First-principles data

We ran r²SCAN on CuF6Nb (C2/m) and found that its E_form is -2.81 eV atom⁻¹.

When BaC4LaNi2 (Amm2) is calculated with r²SCAN, the net spin moment is 0.00 Bohr magnetons per atom.

When GdSbZr (I4/mmm) is calculated with r2SCAN+rVV10 (remark: the magnetic order is undecided), the maximum on-site magnetic moment is 7.30 μ_B, the μ_0M_s is 1.19 T, the abs((N_↑ − N_↓)/(N_↑ + N_↓)) at E_F is 18 % and the energy advantage of parallel spin alignment over the best alternative arrangement is 1 meV per magnetic atom.

When the Ag3As2Rb3(0001) surface (R-3m) is calculated with r2SCAN+rVV10, the ionisation potential from a semi-local functional is 2.48 eV and the electron affinity (semilocal DFT) is 0.94 eV.

We ran r2SCAN (Freysoldt) on V_O3 (threefold site) adjacent to Ti and Sc in HfO2 with Δμ(O) = −2 eV and found that its thermal ionization energy of the first trapped electron is 1.61 eV, its correlation energy (U) is 0.454 eV and its binding energy E_bind is 1.36 eV.

We ran r2SCAN+rVV10 on B2 InLa and found that its D_calc is 6.92 g/cm³, its cohesive energy is 4.08 eV atom⁻¹ and its N(E_F) is 0.41 per eV per atom.

We ran r²SCAN on the GeRh2(013) surface (Pnma) and found that its γ_surf is 1.78 J m⁻².

When HfPoS (Pnma) is calculated with r²SCAN, the E_form is -1.24 eV atom⁻¹.

We ran r²SCAN on Ca3IrPt2Sr3 (P3m1) and found that its net spin moment is 0.00 Bohr magnetons per atom.

When TiO2 (anatase, I41/amd) is measured, the smallest direct gap is 3.5 eV. When titanium dioxide-II is calculated with HSE06, the calculated smallest direct band-gap energy E_g,dir is 4.28 eV.

When the (0001) surface of Li2Ce4N4S3 (R3m) is calculated with r2SCAN+rVV10, the γ_surf is 0.35 J m⁻².

When Cl4MgNa2 (Pbam) is calculated with r²SCAN, the calculated electronic band gap is 5.80 eV.